Computed values

Crystal, Symmetry, Case, Functional, Volume strain ε_V [%]
CaOsO2Se, P4/mmm, at 6 GPa, DFT-PBE, -5.515
MgZnGeSb2, P-6m2, at 0.5 GPa, DFT-r2SCAN, -1.196
InBN2, R3, at 10 GPa, r2SCAN+D3(BJ), -9.239
Cu3In2AlO6, C2/m, at 6 GPa, DFT-PBE, -4.298
TiTaNbN3, P3m1, at 5 GPa, DFT-PBEsol, -1.478
CoCuAl2, P4/mmm, at 2.5 GPa, DFT-PBEsol, -1.526
InGa4Al3Sb8, R3m, at 4 GPa, DFT-PBEsol, -6.492
Pb4SiC3, P3m1, at 4 GPa, rev-vdW-DF2, -7.036
YPb2TaO6, P4/mmm, at 4 GPa, DFT-PBE, -2.639
chalcopyrite CuGaSe2, I-42d, at 4 GPa, DFT-PBEsol, -4.878
alpha-aluminium trifluoride, -, at 2 GPa, DFT-PBE, -5.352
gamma-TiCu, P4/nmm, at 6 GPa, DFT-PBE, -4.110